First-principles data

Compound, Symmetry, Case, Theory, Remark, Result
4H-silicon carbide, "P6₃mc, no. 186", "vacancy-hydrogen pair (V_C–Hᵢ), at the k site of C, total magnetic moment 1 μ_B for q = 0 and 0 μ_B for q = -1", HSE06, "such barriers missed their lab check, and real ones can be far lower", classical capture barrier from the configuration-coordinate curves (electron capture at charge 0) 0.01 eV; Marcus capture barrier (electron capture at charge 0) 0.01 eV
beta-gallium(III) oxide, "C2/m, no. 12", "magnesium-vacancy pair (Mg_Ga–V_Ga), Ga sites with 4 O ligands, mean bond length 1.84 Å, and 6 O ligands, mean bond length 2.00 Å, net spin moment 2 μB when the charge is -2 and 1 μB when it is -3, metastable geometry at charge -2", DD-r²SCAN, "the pair isn't bound at some charges; an unsure charge correction; its two charges lie on unlike sites; from an extrapolated curve; such barriers missed their lab check, and real ones can be far lower", classical capture barrier from the configuration-coordinate curves (electron capture at charge -2) 0.26 eV
HZO, "Pc, no. 7", "substitutional gold on the hafnium site (Au_Hf), total spin moment of 0 μB in the -3 charge state and 1 μB in the -4 charge state", DD-r²SCAN, "it has rearranged away from the named sites; one charge is never the lowest (negative U); from an extrapolated curve; such barriers missed their lab check, and real ones can be far lower", classical capture barrier from the configuration-coordinate curves (electron capture at charge -3) 0.16 eV; Marcus capture barrier (electron capture at charge -3) 0.13 eV
anatase titania, "I4₁/amd, no. 141", "substitutional nitrogen on the oxygen site (N_O), N↑ − N↓ equivalent to 1 μB at q = +4 and 2 μB at q = +3, higher-lying local minimum at q = +4", r2SCAN, "it has rearranged away from the named sites; one charge is never the lowest (negative U); one vibration describes it poorly; the host also self-traps holes; from an extrapolated curve; such barriers missed their lab check, and real ones can be far lower", classical capture barrier from the configuration-coordinate curves (hole capture at charge +3) 0.07 eV; Marcus capture barrier (hole capture at charge +3) 0.09 eV
wurtzite gallium(III) nitride, "P6₃mc, no. 186", "indium-vacancy pair (In_Ga–V_Ga), total spin moment of 1 μB in the -2 charge state and 0 μB in the -3 charge state", DD-r²SCAN, "from an extrapolated curve; such barriers missed their lab check, and real ones can be far lower", classical capture barrier from the configuration-coordinate curves (hole capture at charge -3) 2.17 eV
bixbyite indium(III) oxide, -, "substitutional iridium on the indium site (Ir_In), In site surrounded by 6 O atoms averaging 2.18 Å away, m_tot(q = +3) = 3 μB, m_tot(q = +2) = 2 μB", HSE06, "from an extrapolated curve; such barriers missed their lab check, and real ones can be far lower", classical capture barrier from the configuration-coordinate curves (electron capture at charge +3) 1.11 eV
alpha-aluminum oxide, "R-3c, no. 167", "substitutional germanium on the aluminum site (Ge_Al), total spin moment of 1 μB in the 0 charge state and 0 μB in the -1 charge state", DD-r²SCAN, "one charge is never the lowest (negative U); such barriers missed their lab check, and real ones can be far lower", classical capture barrier from the configuration-coordinate curves (electron capture at charge 0) 0.44 eV; Marcus capture barrier (electron capture at charge 0) 0.47 eV
zinc-blende GaAs, F-43m, "Au on Ga's site, net spin 1 μB at charge -1 and 0 μB at charge -2", HISS, "such barriers missed their lab check, and real ones can be far lower", classical capture barrier from the configuration-coordinate curves (electron capture at charge -1) 1.19 eV; Marcus capture barrier (electron capture at charge -1) 0.99 eV; Marcus capture barrier (hole capture at charge -2) 0.95 eV
wurtzite AlN, P63mc, "P on N's site, net spin 1 μB at charge +3 and 0 μB at charge +2", HSE06, "the same atoms are lower as another defect; such barriers missed their lab check, and real ones can be far lower", classical capture barrier from the configuration-coordinate curves (hole capture at charge +2) 0.09 eV; Marcus capture barrier (hole capture at charge +2) 0.09 eV
monoclinic hafnia, -, "hydrogen-oxygen pair (Hᵢ–Oᵢ), total spin moment of 1 μB in the 0 charge state and 0 μB in the -1 charge state", r2SCAN, "one charge is never the lowest (negative U); the host also self-traps holes; from an extrapolated curve; such barriers missed their lab check, and real ones can be far lower", classical capture barrier from the configuration-coordinate curves (hole capture at charge -1) 0.01 eV; Marcus capture barrier (hole capture at charge -1) 0.03 eV
monoclinic ZrO2, P21/c, "Pt on Zr's site, net spin 0 μB at charge 0 and 1 μB at charge -1", r2SCAN, "one charge is never the lowest (negative U); from an extrapolated curve; such barriers missed their lab check, and real ones can be far lower", classical capture barrier from the configuration-coordinate curves (electron capture at charge 0) 0.02 eV